First-principles data

At the DD-PBE0 on HSE06 geometries level, Si substituting for Hf in monoclinic hafnium oxide [P21/c] (q = -1, S = 1/2, approximately C1 symmetry) shows a total spin population on the Hf atoms of 0.04 electrons, a total spin population on the O atoms of 0.35 electrons and a total spin population on the Si atoms of 0.61 electrons.